Computed values

AlMgNi2 in P4/mmm, +1.5% uniaxial strain along [110] by AM05 (remark: without LO-TO splitting) => top zone-centre optical mode 332 1/cm
Al2BGaP4 in R3m, +2.4% biaxial strain in the (0001) plane by r²SCAN => energy relative to the unstrained structure 13.21 meV atom⁻¹, direction-averaged in-plane stress σip (positive for tension) 4.648 GPa
AgAuNi10 in C2/m by EAM (force field) => average volume per atom 12.0 A^3/atom
InSb2ScTe6 in Imm2 by optB86b-vdW (remark: doubtful) => D(E) averaged from about 0.2 eV below to about 0.2 eV above EF 0.380 states/eV per atom